Calculated properties

crystal & system & functional & remark & result \\
\hline
the aqueous cleavage of the Si-C bond of Si(CH3)3-CH3 (a cluster model of a low-k organosilicate) by water & 3 further explicit waters, in pure water, dissociative path & LC-ωPBE-D3(BJ)/SMD//B3LYP-D4 & this method missed its lab check; the change with temperature is unreliable & log₁₀(k_TST/s⁻¹) per bond (pure H₂O, 80 °C) -20.6; log₁₀(k_TST/s⁻¹) per bond (pure H₂O, 160 °C) -15.6 \\
H3PO4-induced splitting of In(OH)2(H2O)-NHIn(OH)2(H2O) (InN model cluster) at its In–N bond under aqueous conditions & 3 additional explicit H₂O, etchant at 1 mol L⁻¹, path starting with binding of the new group at the metal center & ωB97M-V/C-PCM//B3LYP-D4 & this method missed its lab check; the change with temperature is unreliable; the metal has fewer neighbors than in many solids, so may react far more easily than its film; the metal may hold too few waters; ωB97M-V's barriers on metals are below measured ones; forms with a further bridge, which can be much lower, were left out & per-bond log10 TST rate (rate in s⁻¹) for 1 M etchant at T = 80 °C 0.5; per-bond log10 TST rate (rate in s⁻¹) for 1 M etchant at T = 160 °C 2.7 \\
the aqueous cleavage of the Si-O bond of Si(OH)2F-OSiH3 (a cluster model of SiO2) by HF with acetic acid & 3 further explicit waters, etchant at 1 mol/L, its parts already together, associative path & r2SCAN-D4/SMD//B3LYP-D4 & this method missed its lab check; the change with temperature is unreliable & decadic logarithm of the Eyring–Polanyi rate per bond in s⁻¹ at 80 °C with the pre-formed etchant complex at 1 mol dm⁻³ 6.3 \\
cleavage of the Ge–O bond of GeH3-OH by F⁻ in water & 3 additional explicit H₂O, etchant at 1 mol L⁻¹, associative reaction path & LC-ωPBE-D3(BJ)/SMD//B3LYP-D4 & this method missed its lab check; the change with temperature is unreliable; rough, as its top isn't a saddle & per-bond log10 TST rate (rate in s⁻¹) for 1 M etchant at T = 80 °C -1.4 \\
HF-mediated Si–N bond cleavage in the Si(NH2)2F-NH2 cluster model of SiN_x in water & 3 additional explicit H₂O, etchant at 1 mol L⁻¹, associative reaction path & ωB97M-V/C-PCM//B3LYP-D4 & this method missed its lab check; the change with temperature is unreliable; ωB97M-V's Si-N barriers are far below those from measured etch rates & per-bond log10 TST rate (rate in s⁻¹) for 1 M etchant at T = 80 °C 7.0 \\
aqueous Si-Si bond oxidation reaction SiH(SiH3)2-SiH3 + H2O2 (cluster model of silicon) & 3 additional explicit water molecules, 1 M etchant, stepwise oxidation & DLPNO-CCSD(T)/CBS//B3LYP-D4 plus ωB97M-V/SMD solvation & this method missed its lab check; the change with temperature is unreliable & per-bond log10 TST rate (rate in s⁻¹) for 1 M etchant at T = 80 °C -9.1 \\
aqueous reaction between the OH⁻ anion and Si(SiH3)F2-H (a cluster analogue of silicon) that breaks the Si–H bond & 3 additional explicit H₂O, etchant at 1 mol L⁻¹, associative reaction path & DLPNO-CCSD(T)/CBS//B3LYP-D4 plus ωB97M-V/SMD solvation & this method missed its lab check; the change with temperature is unreliable & per-bond log10 TST rate (rate in s⁻¹) for 1 M etchant at T = 80 °C 0.9 \\
the aqueous cleavage of the Mo-O bond of MoO2(OH)-OMoO2OH (a cluster model of MoO3) by acid hydrolysis with H3O⁺ & 3 further explicit waters, etchant at 1 mol/L, hydrolysis & ωB97M-V/C-PCM//B3LYP-D4 & this method missed its lab check; the change with temperature is unreliable; rough, as its top isn't a saddle; probably too high, as the hydronium must stay beside the bond; the metal has fewer neighbors than in many solids, so may react far more easily than its film; the metal may hold too few waters; ωB97M-V's barriers on metals are below measured ones; forms with a further bridge, which can be much lower, were left out & per-bond log10 TST rate (rate in s⁻¹) for 1 M etchant at T = 80 °C 0.9; per-bond log10 TST rate (rate in s⁻¹) for 1 M etchant at T = 160 °C 1.0 \\
cleavage of the In–N bond by aqueous F⁻ in the In(OH)F(H2O)-NHIn(OH)2(H2O) cluster model of InN & 3 additional explicit H₂O, etchant at 1 mol L⁻¹, path starting with binding of the new group at the metal center & ωB97M-V/C-PCM//B3LYP-D4 & this method missed its lab check; the change with temperature is unreliable; the metal has fewer neighbors than in many solids, so may react far more easily than its film; the metal may hold too few waters; ωB97M-V's barriers on metals are below measured ones; forms with a further bridge, which can be much lower, were left out & per-bond log10 TST rate (rate in s⁻¹) for 1 M etchant at T = 80 °C 2.5 \\
aqueous-phase Si–Cl cleavage through H3PO4 attack on a Si(SiH3)3–Cl cluster representing silicon after halogen etching & 3 additional explicit H₂O, etchant at 1 mol L⁻¹, associative reaction path & r2SCAN-D4/SMD//B3LYP-D4 & this method missed its lab check; the change with temperature is unreliable; rough, as its top isn't a saddle & per-bond log10 TST rate (rate in s⁻¹) for 1 M etchant at T = 80 °C 0.8; per-bond log10 TST rate (rate in s⁻¹) for 1 M etchant at T = 160 °C 1.2 \\
Ge(SiH3)(OH)2-SiH3 + H2O2 reaction in water (Ge–Si bond oxidation, cluster model of SiGe) & 1 further explicit water, etchant at 1 mol/L, multistep oxidation & PBE0-D3(BJ)/SMD//B3LYP-D4 & this method missed its lab check; the change with temperature is unreliable; ωB97M-V's barriers for Ge and SiGe are far above those from measured etch rates & per-bond log10 TST rate (rate in s⁻¹) for 1 M etchant at T = 80 °C -3.6 \\
the aqueous cleavage of the Si-Si bond of Si(SiH3)2F-SiH3 (a cluster model of silicon) by HF & 3 further explicit waters, etchant at 1 mol/L, associative path & PBE0-D3(BJ)/SMD//B3LYP-D4 & this method missed its lab check; the change with temperature is unreliable; the vibrations don't confirm a saddle & per-bond log10 TST rate (rate in s⁻¹) for 1 M etchant at T = 80 °C -2.5 \\
hydrolytic cleavage of the silicon–oxygen bond of the SiO2 model compound Si(OH)3-OSiF3 by H3O⁺ in aqueous acid & 3 additional explicit H₂O, etchant at 1 mol L⁻¹, associative reaction path & r2SCAN-D4/SMD//B3LYP-D4 & this method missed its lab check; the change with temperature is unreliable; probably too high, as the hydronium must stay beside the bond & per-bond log10 TST rate (rate in s⁻¹) for 1 M etchant at T = 80 °C 0.2; per-bond log10 TST rate (rate in s⁻¹) for 1 M etchant at T = 160 °C 0.8 \\
Si-F hydrolysis of SiH(SiH3)2-F by H2O (halogen-etched Si cluster model, aqueous) & associative pathway in pure water, 3 extra explicit H2O & ωB97M-V/C-PCM//B3LYP-D4 & this method missed its lab check; the change with temperature is unreliable & log₁₀(k_TST/s⁻¹) per bond (pure H₂O, 80 °C) -0.2; log₁₀(k_TST/s⁻¹) per bond (pure H₂O, 160 °C) 0.6 \\
Si–O bond cleavage in the borosilicate glass cluster model Si(OH)3–OB(OH)3⁻ by aqueous OH⁻ & 3 additional explicit H₂O, etchant at 1 mol L⁻¹, associative reaction path & r2SCAN-D4/SMD//B3LYP-D4 & this method missed its lab check; the change with temperature is unreliable; continuum solvation is poor at so high a charge & per-bond log10 TST rate (rate in s⁻¹) for 1 M etchant at T = 80 °C 2.9 \\
aqueous reaction Si(OH)3-NH2 + F⁻ (Si–N cleavage, SiN_x cluster model) & 1 further explicit water, etchant at 1 mol/L, associative path & r2SCAN-D4/SMD//B3LYP-D4 & this method missed its lab check; the change with temperature is unreliable; with so few waters the separated reactants lie too high, so the etchant seems too reactive; ωB97M-V's Si-N barriers are far below those from measured etch rates & per-bond log10 TST rate (rate in s⁻¹) for 1 M etchant at T = 80 °C 9.4 \\